First-principles data

[DFT-HSE06] α-Al2O3 (#167), Al-site Mg complexed with O-site N, charge 0, spin 1, about C1 symmetry, nucleus: Al with 5 O at 1.80 to 1.94 Å and 1 N at 2.25 Å, 2.25 Å from the atom with the most spin (remark: the isotropic part lacks core polarization): ²⁷Al principal hyperfine constant Aii (smallest in magnitude) = -6.19 MHz, ²⁷Al principal hyperfine constant Aii (middle in magnitude) = -12.8 MHz, principal ²⁷Al hyperfine coupling of largest magnitude = -12.9 MHz
[DFT-HSE06] wurtzite AlN (P63mc), Cr on Al's site, charge -1, spin 2, about C3v symmetry, nucleus: Al with 4 N at 1.83 to 1.91 Å, 3.12 Å from the atom with the most spin, mean of 6 alike (remark: the isotropic part lacks core polarization): ²⁷Al principal hyperfine constant Aii (smallest in magnitude) = 3.19 MHz, ²⁷Al principal hyperfine constant Aii (middle in magnitude) = 3.80 MHz, principal ²⁷Al hyperfine coupling of largest magnitude = 5.17 MHz